| compound | symmetry | functional | result |
|---|---|---|---|
| Tl₃YSb₂S₆ | C2/m, No. 12 | r2SCAN+rVV10 shifted to the HSE06 gap | long-wavelength refractive index 3.40; high-frequency dielectric constant ε∞ 11.5; refractive index at 589 nm 4.31; birefringence in the long-wavelength limit 0.041; refractive-index anisotropy at 589 nm 0.148; direct absorption onset at α = 1 μm⁻¹ 1.60 eV |
| Y6BeBr10 | P-1 | r2SCAN+rVV10 | Be local moment -0.04 μB |
| Pr₃InO | Pm3̄m, No. 221 | r2SCAN | volume-normalised absorption cross-section of a small spherical particle in water over 400–700 nm 18 μm²/μm³; volume-normalised absorption cross-section of a small spherical particle in water over 700–1350 nm 5.6 μm²/μm³ |
| TlPu(CO3)2 | C2/c | r2SCAN | E_hull 0.0 meV per atom; energy of cohesion 5.74 eV atom⁻¹; theoretical density 6.55 g/cm3; formation energy with SOC -1.945 eV atom⁻¹ |
| Mg₆ZnCoO₈ | P4/mmm, No. 123 | r2SCAN+U | calculated energy band gap 3.18 eV |
| ZrTa₃Ru₄ | Pmmm, No. 47 | r2SCAN | Zr 4d partial density of states at the Fermi level per eV per Zr atom 0.59; Ta 5d partial density of states at the Fermi level per eV per Ta atom 0.78; Ru 4d partial density of states at the Fermi level per eV per Ru atom 0.65 |
| FeU₃(PO₄)₆ | R3, No. 146 | r2SCAN+U | volume 16.1 Å³ per atom |
| Zr7Ni3 | P63mc | r2SCAN | reflectance (λ = 450 nm) 54 %; reflectance (λ = 550 nm) 55 %; reflectance (λ = 633 nm) 58 %; reflectance (λ = 650 nm) 59 % |
| C26H24MnN6O2S2 | P-1 | r2SCAN+rVV10 | elastic constant C11 27.5 GPa; elastic constant C12 7.4 GPa; elastic constant C13 9.0 GPa; elastic constant C22 26.7 GPa; elastic constant C23 15.7 GPa; elastic constant C33 29.2 GPa |
| BaYPd₂P₂ | P3̄m1, No. 164 | r2SCAN | shear modulus G 41.5 GPa; E 108 GPa; Poisson's ratio 0.31; theoretical density 6.45 g/cm3; bulk modulus of elasticity 91.4 GPa; universal elastic anisotropy index 0.29 |
| NaFeS2 | C2/m | r2SCAN+rVV10 | minimum Fe–S interatomic distance 2.22 Å; minimum Na–S interatomic distance 2.78 Å |
| Na₃Fe₂PdO₆ | C2/m, No. 12 | r2SCAN+U | mean Na Bader volume 7.6 Å^3; mean Fe Bader volume 7.8 Å^3; mean Pd Bader volume 12.9 Å^3; mean O Bader volume 13.2 Å^3 |
| RbPb₂F₅ | Immm, No. 71 | r2SCAN | energy separation between the two highest valence bands 0.39 eV |
| Na4LiCe3Se8 | R-3m | r2SCAN+rVV10 | average Bader charge of Na 0.86 e; average Bader charge of Li 0.91 e; average Bader charge of Ce 1.85 e; average Bader charge of Se -1.24 e |
| RbNi₂F₆ | Fd3̄m, No. 227 | r2SCAN+U | mean Rb Bader volume 29.1 Å^3; mean Ni Bader volume 7.7 Å^3; mean F Bader volume 13.8 Å^3 |
| RbCdAsF6 | P312 | r2SCAN shifted to the HSE06 gap | long-wavelength refractive index 1.54; high-frequency dielectric constant ε∞ 2.37; refractive index at 589 nm 1.56; birefringence in the long-wavelength limit 0.037; refractive-index anisotropy at 589 nm 0.041; Abbe number 35 |
| La₂H₄Se | R3̄m, No. 166 | r2SCAN | E_f -1.16 eV atom⁻¹ |
| Na₂MnTe₂ | Ibam, No. 72 | HSE06 | calculated minimum direct band gap 3.02 eV; calculated fundamental gap including spin–orbit effects 2.77 eV |
| Ca₃VN₃ | Cmcm, No. 63 | r2SCAN | shear modulus G 54.7 GPa; E 138 GPa; Poisson's ratio 0.26; theoretical density 3.20 g/cm3; bulk modulus of elasticity 94.4 GPa; universal elastic anisotropy index 0.05 |
| Eu3Cu8Sn4 | P63mc | r2SCAN | E_f -0.33 eV atom⁻¹ |
| TaV₂Mo₃ | P4/mmm, No. 123 | r2SCAN | calculated fundamental gap including spin–orbit effects 0.00 eV |
| MnAlP | Pnma, No. 62 | r2SCAN | density of states at the Fermi energy 0.23 per eV per atom |
| LiErGe | P-62m | r2SCAN | average Bader charge of Li 0.84 e; average Bader charge of Er 1.50 e; average Bader charge of Ge -2.34 e |
| β-Au₇Ga₂ | - | r2SCAN | E_f -0.08 eV atom⁻¹ |